Compound & System & Functional & Unit cell dimension a [Å] & Unit-cell parameter b [Å] & Average nearest-neighbor distance [Å] & Thickness between the outermost atoms [Å] & Smallest first-neighbour distance of tantalum [Å] & Largest Ta–ligand distance in the first coordination shell [Å] \\
\hline
TaSnSe$_4$ & two-dimensional structure & PBEsol & 3.589 & 12.94 & 2.623 & 3.449 & 2.572 & 2.624 \\